Calculated properties

| formula | space group | system | theory | remark | result | lab value |
|---|---|---|---|---|---|---|
| GaNaSe2 | I-42d, no. 122 | - | LDA | - | elastic constant C11 71.43 GPa; elastic constant C12 29.73 GPa; elastic constant C13 30.34 GPa; elastic constant C33 26.76 GPa; elastic constant C44 17.12 GPa; highest phonon frequency at q = 0 for the cell used in the calculation 266.5 1/cm | - |
| AgAuBaMg | R3m, no. 160 | - | LDA | - | electronic density of states near the Fermi level (within about 0.2 eV) 0.497 states/eV per atom; average vF 6.197 10⁵ m/s | - |
| ordered MnAl1.5Ga1.5 | C222, no. 21 | - | PBEsol | - | E_f -0.14 eV/atom | - |
| pyrite-type PdN2 | Pa-3 | V substituting for Pd, 1 in 16 | r²SCAN | - | a-axis lattice constant 4.990 Å; ⟨dNN⟩ (dopant site, 6-fold coordination) 2.152 Å | - |
| PbHfO3 | C2/m | (110) surface, 11.2 Å film | HSE06 | - | conduction band minimum below the vacuum level 1.99 eV | - |
| IrPt3Sb8 | R-3, no. 148 | - | HSE06 | doubtful | electronic density of states near the Fermi level (within about 0.4 eV) 0.341 states/eV per atom | - |
| MnRhCoSi | F-43m | - | PBEsol | - | electronic density of states near the Fermi level (within about 0.4 eV) 0.392 states/eV per atom; spin polarization around the Fermi energy 36.14 %; largest atomic spin magnetic moment 3.295 μB | - |
| ordered SrSi0.25Ge0.75 | Pmm2, no. 25 | Zn incorporated on the Ge sublattice (Zn_Ge) (site 3 of 3), 1 out of 12 | SG4 | doubtful: it includes the strain energy of another functional's geometry | energy of substitution 0.96 eV | - |
| Al2B5N7 | C2, no. 5 | P incorporated on the N sublattice (P_N) (site 1 of 4), x_P = 14.3% | LDA | - | computed largest spacing between adjacent energy levels near the Fermi level 2.564 eV; computed ε(lowest unoccupied) − ε(highest occupied) 2.564 eV | - |
| O2Si | C2/m, no. 12 | S incorporated on the O sublattice (S_O) (site 2 of 8), 1 out of 24 | HSE06 | - | a-axis lattice constant 10.69 Å; lattice constant b 14.99 Å; cell parameter along the c axis 8.831 Å; ⟨dNN⟩ (dopant site, 2-fold coordination) 2.105 Å; ΔV_atom/V_atom 1.247 % | - |
| InLuSe2 | Cm, no. 8 | - | r²SCAN | - | mean atomic volume 27.7 Å³/atom | - |
| Ag4Al3 | - | (100)-oriented film, approximately 11 Å thick, {211} in cubic notation | PBEsol | - | a-axis lattice constant 2.866 Å; lattice constant b 7.147 Å; avg. NN distance rNN 2.690 Å; distance between the outermost atomic planes 9.719 Å | - |
| Sc5PtNi4 | P4/mmm | (110) surface, 8.9 Å film | HSE06 | doubtful: it includes the strain energy of another functional's geometry | surface energy γ 1.33 J m⁻² | - |
| BaO6SnSrTi | F-43m, no. 216 | - | r²SCAN | - | highest phonon frequency at q = 0 for the cell used in the calculation 794.2 1/cm | - |
| Ca2RhAl3 | R-3m | - | BLYP | - | electronic density of states near the Fermi level (within about 0.4 eV) 0.523 states/eV per atom | - |
| Au4Ni3 | I4/mmm, no. 139 | Pd incorporated on the Au sublattice (Pd_Au) (13-fold site), 1 out of 20 | PET-OMat-S (machine-learned potential) | - | energy of substitution -0.20 eV | - |
| Ti2WC2 | R3m | Nb substituting for Ti (3-fold site), 1 in 14 | PBEsol | - | energy of substitution 0.25 eV | - |
| TeZn | P6422, no. 181 | Sn incorporated on the Zn sublattice (Sn_Zn), 1 out of 12 | B1WC | - | computed largest spacing between adjacent energy levels near the Fermi level 0.808 eV; computed ε(lowest unoccupied) − ε(highest occupied) 0.808 eV | undoped TeZn (phase not stated): band gap 2.37 eV (80 K, direct) |
| C3N3Nb2Zr4 | C2/m, no. 12 | Hf incorporated on the Zr sublattice (Hf_Zr), 1 out of 12 | r²SCAN | - | energy of substitution -0.07 eV | - |
| Ba3CaSr2 | Cmmm, no. 65 | - | PET-OMAD-S (machine-learned potential) | - | mean atomic volume 52.7 Å³/atom | - |
| Sr2Au4InGa3 | P-4m2 | neutral Au vacancy (site 3 of 3), 30-atom cell, from the pure elements | vdW-DF-cx | doubtful: it includes the strain energy of another functional's geometry | E_form 1.32 eV | - |
| AlCr4V | P4/mmm, no. 123 | - | PBEsol | - | elastic constant C13 136.4 GPa; elastic constant C33 323.8 GPa; elastic constant C44 93.69 GPa; largest atomic spin magnetic moment 0.918 μB; Poisson's ratio νH in the Hill approximation 0.269; vL (polycrystal) 6.995 km/s | - |
| CdCl2SSn | Cmcm, no. 63 | two-dimensional (2D) nanosheet, 2L | LDA | - | conduction band minimum below the vacuum level 3.54 eV | - |
| Ca2TiRh4As3 | P-4m2 | neutral Ca interstitial, 30-atom cell, from the pure elements | r2SCAN+SOC | doubtful: it includes the strain energy of another functional's geometry | E_form 3.13 eV | - |
| NiPSc(100) slab | Pnma, no. 62 | 12.5-Å-thick slab | OFR2 | - | work function φ 4.55 eV | - |
| Co3Fe4Ni9 | R-3m, no. 166 | - | PBEsol | - | K0 230 GPa | - |
| FeIO6Rb(11-20) slab | P312, no. 149 | 5.0-Å-thick slab | HSE06 | - | IP 8.12 eV | - |
| As2GeSc4Se | P2/m, no. 10 | Ti incorporated on the Sc sublattice (Ti_Sc) (next to 3 As, 1 Ge and 2 Se), x_Ti = 25% | PBEsol | - | electronic density of states near the Fermi level (within about 0.4 eV) 0.380 states/eV per atom | - |
| Si5Sn | P3m1, no. 156 | neutral Sn monovacancy (V_Sn) (site 1 of 2), tin-rich, 36 atoms/cell | LDA | doubtful: it includes the strain energy of another functional's geometry | E_form 1.56 eV | - |
| Ag4Au3Mg2 | C2/m, no. 12 | - | PBEsol | - | electronic density of states near the Fermi level (within about 0.4 eV) 0.258 states/eV per atom | - |
| SnSCNF | Pnma | neutral Sn vacancy, 40-atom cell, from the pure elements | r2SCAN+rVV10 | doubtful: it includes the strain energy of another functional's geometry | E_form 3.73 eV | - |
| In7P5Sb2 | Cm, no. 8 | - | r²SCAN | - | a-axis lattice constant 7.452 Å; lattice constant b 4.299 Å; cell parameter along the c axis 24.87 Å | - |